Simulation summary

Calculations on a Zn atom (bonded to 4 O; 3.33 Å from the defect) at an O vacancy holding one H (charge -1; as H on metal; the missing O was bonded to 3 In and 1 Ga; nearest metals Ga at 2.0 Å, In at 2.2 Å, In at 2.3 Å, In at 2.7 Å and In at 3.0 Å) in amorphous InGaZnO4 of low density (5.53 g/cm³) with r²SCAN (remark: not checked against measurements; a learned potential made the glass; metals trap two of the electrons, and in HSE06 such forms are almost never as stable as charge +1; without the cell's charged background, about 0.2 eV higher per unit of positive charge; with the core hole its sign may differ) yield an initial-state Zn 1s binding-energy shift (relative to its element's mean in the defect-free film) of -0.05 eV and an initial-state Zn 1s binding-energy shift (relative to the same atom without the defect) of 0.00 eV.